DFT results

When orthorhombic NdCrS3 (neodymium chromium sulfide) (Pnma) is calculated with r2SCAN and PBEsol+U, the static dielectric constant is 21.0.